DFT-r2SCAN gives Zr2S (Pnma) a states at the Fermi level of 0.59 per eV per atom.

r2SCAN+U predicts that KCuAlF6 (Pnma) has a quadrupole coupling size (Cu) of 143 MHz, a highest NQR line (Cu) of 72.5 MHz, a field gradient Vzz (Al) of 1.51 ×10²¹ V/m², a field gradient's asymmetry (Al) of 0.20, a quadrupole coupling size (Al) of 5.34 MHz and a highest NQR line (Al) of 1.59 MHz.

DFT-r2SCAN gives Y5Co2Cu (I4/mcm) a mean Bader basin volume (Y) of 19.7 Å³, a mean Bader basin volume (Co) of 26.8 Å³ and a mean Bader basin volume (Cu) of 36.0 Å³.

DFT-r2SCAN predicts that Sc2MnGa3 (P63/mmc) has a site moments (Sc) of -0.45 μB and a site moments (Mn) of 3.47 μB.

r2SCAN+U gives Na4CrV3O8 (C2/m) an electron mass (at 17° from a) of 2.2 m_e, an electron mass (along b) of 3.0 m_e and an electron mass (at 17° from the normal to the ab plane) of 5.2 m_e.

DFT-r2SCAN predicts that RbTl2F8 (C2/m) has a mean Bader charge (Rb) of 0.93 e, a mean Bader charge (Tl) of 1.99 e and a mean Bader charge (F) of -0.61 e.

DFT-r2SCAN predicts that SrY2Au2 (P4/mbm) has an absorption of a small sphere in water (400 to 700 nm) of 36 μm²/μm³ and an absorption of a small sphere in water (700 to 1350 nm) of 5.8 μm²/μm³.

DFT-r2SCAN predicts that La2MgZrO (P4/mmm) has a volume of 24.4 Å³ per atom.

DFT-r2SCAN gives ScHf4Se8 (R-3m) a unscreened plasma energy of free electrons of 3.62 eV, a least unscreened plasma energy over polarisations of 2.53 eV, a lowest plasmon of 19.35 eV, a sunlight absorbed by an opaque piece of 64 %, a daylight through a 10 nm film of 54 % and a width of hyperbolic range of 0.27 eV.

r2SCAN+rVV10 gives Ba2MgRh (R3m) a plasma frequency of 2.46 eV, a rms Fermi velocity of 3.60 ×10⁵ m/s, a resistivity times mean free path of 31.5 ×10⁻¹⁶ Ω m², a lowest plasma frequency of 2.28 eV, a highest plasma frequency of 2.54 eV and a resistivity times mean free path along best axis of 29.3 ×10⁻¹⁶ Ω m².

DFT-r2SCAN gives NaCuTiSe3 (P21/m) an electrons per atom (filled shells, Cu 3d) of 9.7, a band centre from the valence band top (filled shells, Cu 3d) of -2.76 eV, an electrons per atom (filled shells, Ti 3d) of 2.7, a band centre from the valence band top (filled shells, Ti 3d) of -2.92 eV, an electrons per atom (filled shells, Se 4p) of 4.8 and a band centre from the valence band top (filled shells, Se 4p) of -3.20 eV.

DFT-r2SCAN gives La2CdPdO6 (P21/c) a nearest neighbours (Pd–O) of 2.01 Å, a nearest neighbours (Cd–O) of 2.24 Å and a nearest neighbours (La–O) of 2.39 Å.

DFT-r2SCAN gives NbMoAl6 (P4/mmm) an electrons per atom (filled shells, Nb 4d) of 4.8, a band centre from the Fermi level (filled shells, Nb 4d) of -2.65 eV, an electrons per atom (filled shells, Mo 4d) of 5.7, a band centre from the Fermi level (filled shells, Mo 4d) of -2.66 eV, an electrons per atom (filled shells, Al 3p) of 2.1 and a band centre from the Fermi level (filled shells, Al 3p) of -4.43 eV.

r2SCAN+rVV10 gives La3AuS6 (P-1) a gap slope with pressure of 28.0 meV/GPa, a computed gap slope with log volume of -1.58 eV, a computed least direct gap slope with log volume of -0.95 eV and a hydrostatic bulk modulus of 56.3 GPa.

DFT-r2SCAN predicts that Ta2Cr3Co (R-3m) has an elastic constant (C11) of 327 GPa, an elastic constant (C12) of 171 GPa, an elastic constant (C13) of 186 GPa, an elastic constant (C33) of 411 GPa, an elastic constant (C44) of 95.7 GPa and an elastic constant (C14) of 22.5 GPa.

r2SCAN+U predicts that MgTiSn(PO4)3 (R3c) has an other spins edge below the valence band top of 2.68 eV and an other spins edge above the conduction band bottom of 0.00 eV.